Mo(110) (clean surface), surface Mo atom (bonded to 10 Mo, and to C of the adsorbate; level with the adsorbate-free surface's top heavy atom; one of 3 alike) beside intact adsorbed CH3, at a coverage of 0.89/nm²
functional: PBEsol ΔSCF on r2SCAN+rVV10 geometries
Mo 3d5/2 binding energy (referenced to the Fermi level, calibrated to one measured line): 227.75 eV
ΔE$_B$(Mo 3d5/2) relative to the substrate line: -0.15 eV